L12 NiAu3 by vdW-DF-C09 => formation energy from the elements 0.14 eV atom⁻¹
Cs4Na4PoTe3 (space group I4mm, No. 107) by DFT-PBEsol => formation energy from the elements -0.99 eV atom⁻¹
Co3NiTe4O4 (space group I4mm, No. 107) by DFT-PBEsol => formation energy from the elements -0.39 eV atom⁻¹
MgZn3Se3Te (space group P3m1, No. 156) by AM05 => formation energy from the elements -0.65 eV atom⁻¹
YPdZn4 intermetallic (space group R3m, No. 160) by WC => formation energy from the elements -0.40 eV atom⁻¹
barium magnesium oxide (BaMg2O3) (space group Immm, No. 71) by DFT (LDA) => formation energy from the elements -2.94 eV atom⁻¹
ZnTlAlSeS2Te (space group P1, No. 1) by r2SCAN+rVV10 => formation energy from the elements -0.69 eV atom⁻¹
MoRu5 intermetallic (space group P-62m, No. 189) by DFT-HSE06 => formation energy from the elements -0.04 eV atom⁻¹
LiTiPdGa intermetallic (space group F-43m, No. 216) by RPA@r2SCAN => formation energy from the elements -0.60 eV atom⁻¹
lithium yttrium selenide (LiYSe2) (space group I41/amd, No. 141) by MACE-MPA-0+D3(BJ) (machine-learned potential) => formation energy from the elements -1.76 eV atom⁻¹
lanthanum tungsten nitride (space group Cmcm, No. 63) by MS2 (remark: doubtful: it includes the strain energy of another functional's geometry) => formation energy from the elements -0.95 eV atom⁻¹
barium calcium lithium phosphide (BaCaLi2P2) (space group P-3m1, No. 164) by PET-MAD-S 1.6 (machine-learned potential) => formation energy from the elements -1.16 eV atom⁻¹